| formula | space group | system | functional | calculated min. direct gap [eV] |
|---|---|---|---|---|
| monoclinic PbZnO₂ | P2₁/m, no. 11 | (0 1 0) surface plane, 5.5 Å thick film | DFT (PBEsol) | 2.610 |
| AlBN₂ | - | (112̄0)-oriented slab, slab thickness ca. 8 Å, Miller indices {110} referred to the underlying cubic lattice | DFT (PBE) | 2.538 |
| monoclinic SnGe₄STe₄ | Cm, no. 8 | (0 1 0) surface plane, 8.4 Å thick film | DFT (PBE) | 0.868 |
| rhombohedral HgZnTe₂ | R3m, no. 160 | - | r2SCAN+D4 | 0.366 |